Simulation summary

Crystal & Symmetry & System & Theory & Remark & Result \\
\hline
m-HfO2 & - & manganese-on-hafnium substitution (MnHf), M_tot = 4 μ_B at q = -1, M_tot = 5 μ_B at q = -2 & HSE06 & such energies were too low in their lab check & vertical emission energy if radiative (electron capture at charge -1) 1.26 eV; vertical photoionization energy (electron release from charge -2) 4.26 eV \\
Cu (111), bare & - & tricarbonyl(trimethylenemethane)ruthenium adsorbed on a full inhibitor layer of ethanol (bound by EtOH → C2H5O* + ½ H2; 4.7 per nm²), 1.48 nm² periodic slab model & rev-vdW-DF2//r2SCAN+rVV10 & not checked against measurements & molecular adsorption energy (negative if bound) -0.30 eV \\
parallel-plate capacitor of wurtzite-type Al0.67Sc0.33N(0001) with both Mo(110) plates grounded & - & 6 cation planes thick, ordered alloy with zigzag chains of the rarer cation, bcc Mo strained to fit the film, abrupt single-domain model, at the interface that the polarization points away from & r2SCAN+rVV10 & not checked against measurements & distance from the film's outermost cations to the electrode's first plane 2.55 Å; buckling of the electrode's first plane 0.28 Å; Bader charge of the nearer half of the electrode 3.44 e/nm²; mean Bader charge of the film's outermost N -2.01 e; greatest height of the film's N beyond its outermost cations 0.87 Å \\
the gas-phase reaction CH3CH(OH)CH2NCH2 → CH2CHCH2NCH2 + H2O & - & - & RPBE//PBE0-D3(BJ) & not checked against measurements & reaction enthalpy at 298 K 43.6 kJ/mol \\
Si(111):H & - & reaction GaCl3(g) + H* → GaCl2* + HCl(g) (exchange with a surface group; the two bonds swap partners) at a surface Si atom, 1.15 nm² simulation cell & r2SCAN+rVV10 & not checked against measurements & activation barrier (from the adsorbed state) 1.30 eV; transition-state energy (relative to the separated reactants) 0.74 eV; reverse barrier (from the adsorbed products) 0.85 eV; overall barrier (largest rise from any state to a later one, desorption included) 1.30 eV \\
gaseous AuCl3⁻ & - & doublet, anion of: gold trichloride & ωB97X-D3(BJ) & - & Hirshfeld charge on the Au atom 0.28 e; least positive Hirshfeld charge on one Cl atom -0.44 e; most positive Hirshfeld charge on one Cl atom -0.40 e; Hirshfeld spin population on the Au atom 0.50; lowest Hirshfeld spin population on one Cl atom 0.09; highest Hirshfeld spin population on one Cl atom 0.33 \\
OH-terminated amorphous InGaZnO4 (6.9 OH nm⁻²) & - & surface Zn atom (bonded to 4 O; 2.5 Å below the adsorbate-free surface's top heavy atom) beside the adsorbed product of the step O-AlMe2* + H2O → O-AlMe(OH)* + CH4 (earlier: AlMe3 monomer binds at O-H and loses Me as CH4), surface concentration Γ = 0.86 nm⁻² & r2SCAN ΔSCF on r2SCAN+rVV10 geometries & its lab check passed, but had no case like this; one small patch, and a learned potential made the glass; the surface is metastable, as it has a lower form; its calibration, in a metal, may not carry over; the product may have lower forms & core-level Zn 2p3/2 binding energy (from the vacuum level of the adsorbate-free surface, calibrated to one measured line) 1025.97 eV \\
SiO2 & P3_121 & α-quartz type, uniaxial deformation normal to (10-10), no lateral cell relaxation & RPBE & - & true tensile stress (at 1.2% tensile strain) 1.10 GPa; true tensile stress (at 2.1% tensile strain) 2.15 GPa; true tensile stress (at 2.6% tensile strain) 2.73 GPa; true tensile stress (at 3% tensile strain) 3.41 GPa; true tensile stress (at 3.4% tensile strain) 4.18 GPa; true tensile stress (at 3.8% tensile strain) 4.91 GPa \\
two-atom system of uncharged Si and Ca in free space & - & lowest-lying state found, unrestricted orbitals & scalar-relativistic r2SCAN & - & expectation value of S² (1 Å apart) 0.00; expectation value of S² (1.1 Å apart) 0.00; expectation value of S² (1.2 Å apart) 0.00; expectation value of S² (1.3 Å apart) 0.00; expectation value of S² (1.4 Å apart) 0.00; expectation value of S² (1.5 Å apart) 0.00 \\
c-In2O3 & - & germanium-on-indium substitution next to a nitrogen-on-oxygen substitution (GeIn–NO), charge +3, spin 1/2, on the In site with 6 O at a mean 2.19 Å, about C1 symmetry, nucleus: In with 6 O at 2.11 to 2.33 Å, 3.19 Å from the atom with the most spin & DD-PBE0 on HSE06 geometries & the isotropic part lacks core polarization & isotropic ¹¹⁵In hyperfine coupling a 35.4 MHz; axial ¹¹⁵In hyperfine coupling b (A∥ = a + 2b) 5.82 MHz \\
MoCl5 on Mo(110) with 7.1 preadsorbed CH3 per nm² & - & periodic surface cell of 1.12 square nanometres & r2SCAN+rVV10//rev-vdW-DF2 & the same calculation in rev-vdW-DF2 missed its lab check on clean surfaces; the layer rearranges into a higher form than its reference, and a lower one may exist; an adsorbed state may be short-lived; it may split as it lands & change in adsorption energy from the clean surface (positive if weaker) 4.51 eV \\
the gas-phase dissociation BH3(NCMe) → BH3 + MeCN & - & NCMe: acetonitrile & r2SCAN-D4//ωB97X-D3(BJ) & not checked against measurements & bond dissociation energy at 0 K 1.05 eV \\
CaRhIn4 & Pmma & relaxed using the r2SCAN functional, b the shortest axis and a the longest & r2SCAN + Boltzmann transport with a constant mean free path & this method missed its lab check & apparent carrier density from the size of the mean Hall coefficient at 295 K 0.924 ×10²² cm⁻³; Hall mobility at 295 K per nm of mean free path 2.31 cm²/(V s) \\
w-AlN & - & potassium-on-aluminum substitution (KAl), minimum-energy configuration at every charge state & HSE06 & not checked against measurements & change in formation energy at a hydrostatic volume change of -1.5% (charge -1, Fermi level at the valence band top) 318 meV; change in formation energy at a hydrostatic volume change of +1.5% (charge -1, Fermi level at the valence band top) -317 meV; change in formation energy at -2% biaxial strain in the (001) plane (charge -1, Fermi level at the valence band top) 828 meV; change in formation energy at +2% biaxial strain in the (001) plane (charge -1, Fermi level at the valence band top) -904 meV; change in formation energy at -1% strain under uniaxial stress along [100] in the most favourable orientation (charge -1, Fermi level at the valence band top) 142 meV; change in formation energy at +1% strain under uniaxial stress along [100] in the most favourable orientation (charge -1, Fermi level at the valence band top) -169 meV \\
gas-phase reaction SiF3(NHMe) → SiF3 + NHMe & - & - & ωB97M(2)//PBE0-D3(BJ) & not checked against measurements & bond dissociation enthalpy at 298 K 470.2 kJ/mol \\
a-InGaZnO (In:Ga:Zn = 3:1:2) & - & O atom (neighbours Ga at 1.91 Å (which has 4 O), In at 2.14 Å (5 O), In at 2.14 Å (5 O); 2.58 Å from the defect) at an O vacancy (charge +2; the missing O was bonded to 3 In; nearest metals In at 2.1 Å, In at 2.2 Å, In at 2.6 Å, In at 2.7 Å and Zn at 3.6 Å), convolved with a 1 eV broadening function, energies calibrated on the observed peak of ZnO & r2SCAN with a full core hole & such values missed their lab check; a learned potential made the glass & onset of the O K-edge absorption (where the cross-section reaches 0.25 Mb) 531.90 eV; centroid of the O K-edge absorption (over 528 to 548 eV) 538.26 eV; peak energy of the O K-edge absorption (1st of 3 peaks) 533.7 eV; peak energy of the O K-edge absorption (2nd of 3 peaks) 536.6 eV; peak energy of the O K-edge absorption (3rd of 3 peaks) 541.6 eV \\
Ag(H2O)4+ + C3H3N2- = Ag(C3H4N2)(OH) + 3 H2O (in aqueous solution) & - & ligand, in any protonation state: pyrazole & ωB97M-V/SMD//B3LYP-D4 with 12 explicit outer waters & this method missed its lab check; the method's mean absolute error on like measurements is 1.8 log units & log10 of the binding constant at 25 °C 6.0; standard Gibbs energy of reaction at 25 °C -34.2 kJ/mol \\
4H-polytype SiC, (0001) surface with bilayer steps, remaining dangling bonds terminated by H & - & reaction SiH2Cl2(g) → SiHCl2* + H* (dissociative adsorption) at two neighbouring atoms of a step's edge (bare C and bare C), 2.62 nm² simulation cell & transition-state theory on r2SCAN+rVV10 & this method missed its lab check on barriers; a spin crossing wasn't calculated & log10 of the rate of crossing the barrier in s⁻¹ (from the gas at 1 Torr, per free site, 1100 °C) 2.7; log10 of the rate of crossing the barrier in s⁻¹ (from the gas at 1 Torr, per free site, 1350 °C) 2.8; log10 of the rate of crossing the barrier in s⁻¹ (from the gas at 1 Torr, per free site, 1600 °C) 2.9 \\
O_i defect in amorphous In-Ga oxide, cation ratio In:Ga = 1:5 & - & site hosting a peroxo group at defect charge 0, one O having Ga neighbors at 2.00 and 2.02 Å, its partner Ga at 1.86 Å and In at 2.52 Å & DD-PBE0 & a learned potential made the glass; not checked against measurements, and a related check on crystals missed; a single hole may be bound too weakly; one site in one model & transition level below conduction band (0/-1) 1.11 eV; transition level below conduction band (-1/-2) 2.26 eV; transition level above valence band (0/-1) 3.31 eV; transition level above valence band (-1/-2) 2.16 eV \\
Al3Ti & I4/mmm & carbon interstitial defect (C_{i}), TiAl3 prototype, Pearson symbol tI8 & RPBE & not checked against measurements & formation energy relative to that of C's most stable site (extreme Al-rich limit, where a native defect costs no energy) 0.00 eV; formation energy relative to that of C's most stable site (extreme Ti-rich limit, where a native defect costs no energy) 0.00 eV; formation energy relative to that of C's most stable site (chemical potentials midway between their two extremes) 0.00 eV \\
vapor-phase conversion of RhCl(CO)2 into RhH(OH)Cl(CO)2 via H2O oxidative addition & - & - & transition-state theory with Eckart tunneling on PBE0-D3(BJ)//ωB97X-D3(BJ) & the same calculation in ωB97M-V missed its lab check on rates; may be far slower at low pressure & log10 of the rate constant in cm³ molecule⁻¹ s⁻¹ (100 °C, high-pressure limit) -24.1; log10 of the rate constant in cm³ molecule⁻¹ s⁻¹ (200 °C, high-pressure limit) -21.9; log10 of the rate constant in cm³ molecule⁻¹ s⁻¹ (300 °C, high-pressure limit) -20.4; log10 of the rate constant in cm³ molecule⁻¹ s⁻¹ (400 °C, high-pressure limit) -19.3 \\
orthorhombic GeSe & - & titanium-on-germanium substitution (TiGe) & r2SCAN+rVV10 with HSE06 band edges & a charge may not be stable; a further charge may be stable; this method missed its lab check & highest stable charge 2 e; lowest stable charge -2 e \\
single bismuth adatom on suspended monolayer PtS2 (1T polytype) without defects & - & - & HSE06+rVV10 on r2SCAN+rVV10 geometries & the same calculation in r2SCAN+rVV10 missed its lab check; may not be converged & binding energy (at its deepest site, against the free atom, positive if bound) 0.89 eV; energy relative to the free atom (at the transition state for passing through) 2.25 eV \\
amorphous Si3N4 with 4.3 NH2 and 4.3 NH per 100 Å² of surface & - & (1-ethyl-1,4-cyclohexadiene)(ethylbenzene)ruthenium adsorbed on a full inhibitor layer of acetylacetone (enol) (bound by Hacac + NH2* → C5H7O2* + NH3; 3.4 per nm²), 1.16 nm² periodic slab model & transition-state theory on HSE06-D3(BJ)//r2SCAN+rVV10 & not checked against measurements; crowded by its periodic images; one patch of a glass that a learned potential made; the slab has a lower form; with estimated vibrations & Arrhenius activation energy of molecular desorption (250 °C) 0.82 eV; log10 of the rate constant of molecular desorption in s⁻¹ (150 °C) 9.3; log10 of the rate constant of molecular desorption in s⁻¹ (250 °C) 11.2; log10 of the rate constant of molecular desorption in s⁻¹ (350 °C) 12.5 \\